PBEsol run on monoclinic (P21/c) Hf0.5Zr0.5O2 with Sr on 6.25% of the cation sites and compensating vacancies on 3.12% of the O sites, clamped to the polar phase's (111) plane at 0% biaxial strain, in its own lowest orientation, one quasi-random Hf15Zr15Sr2O62 cell (remark: not checked against measurements; the monoclinic phase is strongly distorted) finished: energy relative to the polar orthorhombic Pca2_1 film = 50.5 meV per formula unit
HSE06 on r²SCAN+rVV10 geometries run on HfO2 in the tetragonal P42/nmc structure with Er replacing 6.25% of the cations, charge-balanced by vacancies on 1.56% of the O sites, in-plane lattice fixed to the polar phase's (111) plane at -2% biaxial strain, most stable orientation of this phase, one Hf30Er2O63 special quasirandom structure (remark: the same calculation in r2SCAN+rVV10 missed its lab check; the tetragonal cell is distorted, and is tetragonal only on average) finished: energy relative to the polar orthorhombic Pca2_1 film = 4.5 meV per formula unit
HSE06 on r²SCAN+rVV10 geometries run on charge-compensated Y-doped HfO2, space group Pbcn (No. 60), 6.25% cation-site doping, 1.56% of O sites vacant, in-plane lattice fixed to the polar phase's (001) plane at -3% biaxial strain, most stable orientation of this phase, one Hf30Y2O63 special quasirandom structure (remark: not checked against measurements) finished: energy relative to the polar orthorhombic Pca2_1 film = -41.2 meV per formula unit
HSE06 on r²SCAN+rVV10 geometries run on P42/nmc-phase Hf0.5Zr0.5O2 (tetragonal), in-plane lattice fixed to the polar phase's (101) plane at -1% biaxial strain, most stable orientation of this phase, one Hf16Zr16O64 special quasirandom structure (remark: the same calculation in r2SCAN+rVV10 missed its lab check) finished: energy relative to the polar orthorhombic Pca2_1 film = 55.1 meV per formula unit
r2SCAN run on Hf0.5Zr0.5O2:Ba (6.25 cat%) in the monoclinic P21/c phase with compensating V_O on 3.12% of sites, in-plane lattice fixed to the polar phase's (001) plane at +2% biaxial strain, most stable orientation of this phase, one Hf15Zr15Ba2O62 special quasirandom structure (remark: not checked against measurements) finished: energy relative to the polar orthorhombic Pca2_1 film = -39.5 meV per formula unit
r2SCAN run on HfO2:Sc (6.25 cat%) in the monoclinic P21/c phase with compensating V_O on 1.56% of sites, in-plane lattice fixed to the polar phase's (001) plane at 0% biaxial strain, most stable orientation of this phase, one Hf30Sc2O63 special quasirandom structure (remark: not checked against measurements) finished: energy relative to the polar orthorhombic Pca2_1 film = -52.8 meV per formula unit
r2SCAN run on ZrO2 (polar orthorhombic Pca2₁) doped with Ga on 6.25% of the cation sublattice and charge-balanced by vacancies on 1.56% of O sites, in-plane lattice fixed to the polar phase's (111) plane at +2% biaxial strain, most stable orientation of this phase, one Zr30Ga2O63 special quasirandom structure (remark: not checked against measurements) finished: energy relative to the polar orthorhombic Pca2_1 film = 0.0 meV per formula unit
LDA run on HfO2 in the tetragonal P42/nmc structure with La replacing 6.25% of the cations, charge-balanced by vacancies on 1.56% of the O sites, in-plane lattice fixed to the polar phase's (111) plane at +2% biaxial strain, most stable orientation of this phase, one Hf30La2O63 special quasirandom structure (remark: the same calculation in r2SCAN+rVV10 missed its lab check; the tetragonal cell is distorted, and is tetragonal only on average) finished: energy relative to the polar orthorhombic Pca2_1 film = 5.9 meV per formula unit
LDA run on HfO2:Ca (6.25 cat%) in the monoclinic P21/c phase with compensating V_O on 3.12% of sites, in-plane lattice fixed to the polar phase's (001) plane at 0% biaxial strain, most stable orientation of this phase, one Hf30Ca2O62 special quasirandom structure (remark: not checked against measurements) finished: energy relative to the polar orthorhombic Pca2_1 film = -23.1 meV per formula unit
r²SCAN+rVV10 run on Hf0.5Zr0.5O2:Ba (3.12 cat%) in the monoclinic P21/c phase with compensating V_O on 1.56% of sites, in-plane lattice fixed to the polar phase's (001) plane at -2% biaxial strain, most stable orientation of this phase, one Zr16Hf15BaO63 special quasirandom structure (remark: not checked against measurements) finished: energy relative to the polar orthorhombic Pca2_1 film = -15.4 meV per formula unit
LDA run on O-deficient monoclinic Hf0.5Zr0.5O2 (P21/c) with 3.12% of O sites vacant and uncompensated, in-plane lattice fixed to the polar phase's (001) plane at -2% biaxial strain, most stable orientation of this phase, one Hf16Zr16O62 special quasirandom structure (remark: not checked against measurements) finished: energy relative to the polar orthorhombic Pca2_1 film = -24.3 meV per formula unit
r²SCAN+rVV10 run on Hf0.5Zr0.5O2 (polar orthorhombic Pca2₁) doped with Sr on 3.12% of the cation sublattice and charge-balanced by vacancies on 1.56% of O sites, in-plane lattice fixed to the polar phase's (001) plane at -2% biaxial strain, most stable orientation of this phase, one Zr16Hf15SrO63 special quasirandom structure (remark: not checked against measurements) finished: energy relative to the polar orthorhombic Pca2_1 film = -23.9 meV per formula unit
r2SCAN run on nonpolar orthorhombic Pbcn polymorph of Hf0.5Zr0.5O2 at an Ti cation fraction of 12.5%, in-plane lattice fixed to the polar phase's (111) plane at +2% biaxial strain, most stable orientation of this phase, one Hf14Zr14Ti4O64 special quasirandom structure (remark: not checked against measurements) finished: energy relative to the polar orthorhombic Pca2_1 film = 0.7 meV per formula unit
r2SCAN run on ZrO2 in the tetragonal P42/nmc structure with Sr replacing 6.25% of the cations, charge-balanced by vacancies on 3.12% of the O sites, in-plane lattice fixed to the polar phase's (001) plane at 0% biaxial strain, most stable orientation of this phase, one Zr30Sr2O62 special quasirandom structure (remark: the same calculation in r2SCAN+rVV10 missed its lab check; the tetragonal cell is distorted, and is tetragonal only on average) finished: energy relative to the polar orthorhombic Pca2_1 film = 0.5 meV per formula unit
PBEsol run on polar orthorhombic (Pca21) Hf0.5Zr0.5O2 with Lu on 6.25% of the cation sites and compensating vacancies on 1.56% of the O sites, clamped to the polar phase's (111) plane at +2% biaxial strain, in its own lowest orientation, one quasi-random Hf15Zr15Lu2O63 cell (remark: not checked against measurements) finished: energy relative to the polar orthorhombic Pca2_1 film = 0.0 meV per formula unit
PBEsol run on HfO2 in the tetragonal P42/nmc structure with Gd replacing 6.25% of the cations, charge-balanced by vacancies on 1.56% of the O sites, in-plane lattice fixed to the polar phase's (001) plane at -2% biaxial strain, most stable orientation of this phase, one Hf30Gd2O63 special quasirandom structure (remark: the same calculation in r2SCAN+rVV10 missed its lab check) finished: energy relative to the polar orthorhombic Pca2_1 film = 29.3 meV per formula unit
r²SCAN+rVV10 run on ZrO2 in the tetragonal P42/nmc structure with Al replacing 12.5% of the cations, charge-balanced by vacancies on 3.12% of the O sites, in-plane lattice fixed to the polar phase's (111) plane at 0% biaxial strain, most stable orientation of this phase, one Zr28Al4O62 special quasirandom structure (remark: this method missed its lab check; the polar phase is strongly distorted; the tetragonal cell is distorted, and is tetragonal only on average) finished: energy relative to the polar orthorhombic Pca2_1 film = -33.1 meV per formula unit
PBEsol run on tetragonal (P42/nmc) HfO2 with Nd on 6.25% of the cation sites and compensating vacancies on 1.56% of the O sites, clamped to the polar phase's (001) plane at 0% biaxial strain, in its own lowest orientation, one quasi-random Hf30Nd2O63 cell (remark: the same calculation in r2SCAN+rVV10 missed its lab check; the tetragonal cell is distorted, and is tetragonal only on average) finished: energy relative to the polar orthorhombic Pca2_1 film = 58.3 meV per formula unit
PBEsol run on ZrO2 (polar orthorhombic Pca2₁) doped with Lu on 6.25% of the cation sublattice and charge-balanced by vacancies on 1.56% of O sites, in-plane lattice fixed to the polar phase's (001) plane at -2% biaxial strain, most stable orientation of this phase, one Zr30Lu2O63 special quasirandom structure (remark: not checked against measurements) finished: energy relative to the polar orthorhombic Pca2_1 film = -23.7 meV per formula unit
r2SCAN run on ZrO2, tetragonal, S.G. P42/nmc, 12.5% of cation sites occupied by Ce, in-plane lattice fixed to the polar phase's (111) plane at +2% biaxial strain, most stable orientation of this phase, one Zr28Ce4O64 special quasirandom structure (remark: the same calculation in r2SCAN+rVV10 missed its lab check; the tetragonal cell is distorted, and is tetragonal only on average) finished: energy relative to the polar orthorhombic Pca2_1 film = 1.8 meV per formula unit
LDA run on Y:Hf0.5Zr0.5O2 in the antipolar Pbca phase, 12.5 cation% Y, with compensating V_O on 3.12% of O sites, in-plane lattice fixed to the polar phase's (111) plane at 0% biaxial strain, most stable orientation of this phase, one Hf14Zr14Y4O62 special quasirandom structure (remark: not checked against measurements) finished: energy relative to the polar orthorhombic Pca2_1 film = -1.4 meV per formula unit
PBEsol run on tetragonal (P42/nmc) Hf0.5Zr0.5O2 with Zn on 3.12% of the cation sites and compensating vacancies on 1.56% of the O sites, clamped to the polar phase's (001) plane at 0% biaxial strain, in its own lowest orientation, one quasi-random Zr16Hf15ZnO63 cell (remark: the same calculation in r2SCAN+rVV10 missed its lab check) finished: energy relative to the polar orthorhombic Pca2_1 film = 36.9 meV per formula unit
r2SCAN run on HfO2 (polar orthorhombic Pca2₁) doped with Sc on 12.5% of the cation sublattice and charge-balanced by vacancies on 3.12% of O sites, in-plane lattice fixed to the polar phase's (001) plane at -2% biaxial strain, most stable orientation of this phase, one Hf28Sc4O62 special quasirandom structure (remark: not checked against measurements) finished: energy relative to the polar orthorhombic Pca2_1 film = -24.2 meV per formula unit
LDA run on Hf0.5Zr0.5O2:La (12.5 cat%) in the monoclinic P21/c phase with compensating V_O on 3.12% of sites, in-plane lattice fixed to the polar phase's (001) plane at +2% biaxial strain, most stable orientation of this phase, one Hf14Zr14La4O62 special quasirandom structure (remark: not checked against measurements; the polar phase is strongly distorted) finished: energy relative to the polar orthorhombic Pca2_1 film = -27.3 meV per formula unit